Calculated properties

* Cu2Hg4Al2TeSe7 [Pm, #6]: DFT-HSE06 (remark: doubtful: it includes the strain energy of another functional's geometry) CuHg2AlTe4–CuHg2AlSe4 mixing energy (Pmn21 endmembers as reference) 8.591 meV atom⁻¹
* CrSCl (chromium thiochloride) [Pmmn, #59], neutral Cu_i, supercell of 24 atoms: vdW-DF2 total spin magnetic moment of the cell 25 μ_B, max. atomic spin moment m_s 3.016 μ_B
* MgCuAs [P3m1], (11-20) surface, 6.2 Å film: DFT-HSE06 theoretical minimum direct band gap 0.666 eV
* Sc2MnFeCGe2 [Cm]: DFT-PBEsol a 10.19 Å, cell length b 3.664 Å, c lattice constant 6.489 Å, density 6.019 g/cm3, avg. NN distance r_NN 2.105 Å, conventional unit-cell parameter β 125.4 °
* AlSnS2 [R-3m, #166]: DFT-HSE06 density of states within about 0.4 eV of the Fermi energy 0.144 states/eV per atom
* Ca3Y3P3TeS2 [Cm, #8]: DFT-PBEsol v_L (polycrystal) 5.671 km/s, polycrystalline shear wave velocity 3.386 km/s, Debye temperature derived from elastic moduli 387.9 K
* InGa2Al4N7 [R3m], C substituting for N (site 5 of 7), 1 in 21: DFT-r2SCAN substitutional energy 3.6 eV
* CoPd2Ni5 [Immm], (001) surface, 7.5 Å film: DFT-PBEsol density of states within about 0.2 eV of the Fermi energy 1.557 states/eV per atom, spin polarization around the Fermi energy -71.32 %, max. atomic spin moment m_s 1.667 μ_B
* CaLa2Ru [C2/m], (100) surface, 12.6 Å film: DFT-HSE06 work function Φ 2.7 eV
* β-tungsten monoboride, Ga_B, substitution level 1/14: SevenNet-0 (machine-learned potential) substitutional energy 1.7 eV
* CrRh8 [I4/mmm, #139], (100) face, 8.0 Å slab: vdW-DF-C09 density of states within about 0.2 eV of the Fermi energy 1.245 states/eV per atom
* In8Se [I4/mmm, #139], (100) face, 11.3 Å slab: vdW-DF3-opt2 (remark: doubtful: it includes the strain energy of another functional's geometry) specific surface energy 0.4 J/m²
* Al3InPAsSb2 [Amm2]: PET-OMat-S (machine-learned potential) K_0 54 GPa
* MgAl4O7 [C2/c, #15], Zn_Al (site 2 of 2), substitution level 1/16: HSE12 theoretical largest gap near E_F 4.867 eV, theoretical HOMO-LUMO energy gap ΔE_HL 1.041 eV, total spin magnetic moment of the cell 1 μ_B, max. atomic spin moment m_s 0.530 μ_B
* RuPdGa2 [Cmmm, #65]: PBEsol+DMFT theoretical E_gap 0.0 eV
* Cd3HgTe4 [P3m1, #156], (11-20) face, 4.6 Å slab: DFT-PBEsol IP 5.4 eV